Calculated properties

crystal; case; method; remark; bond length Al-H [Å]; shortest bond length Al-Al [Å]; longest bond length Al-Al [Å]
bare Al(111); "surface Al atom (bonded to H and 6 Al; 0.3 Å above the adsorbate-free surface's top heavy atom) beside the adsorbed product of the step H2 → H* + H* (H2 dissociates at a bond to H), coverage 0.91 per nm²"; r2SCAN+rVV10; the product may have lower forms; 1.61; 2.81; 2.99